Computed values

Crystal	Space group	Method	Lattice constant a [Å]	Lattice constant b [Å]	Lattice constant c [Å]	Density [g/cm³]	Mean distance to the nearest neighbour [Å]	Shortest distance from Ru to its first shell of neighbours [Å]
WRuIr2O8	Pmmm	PBE	3.126	6.482	6.562	9.956	1.981	1.970